DFT results

crystal  case  method  remark  activation energy of the vacancy hop relative to Ta's own (barrier difference less binding) [eV]
phosphorus in place of an tantalum atom in amorphous Ta50N32O18  mean over sites  PBEsol on r²SCAN geometries  not checked against measurements; a learned potential made the glass; other atoms move most in some hops; some hops differ from the host atom's; only 2 sites gave a value; sites were chosen for an easy hop of the host's atom  0.45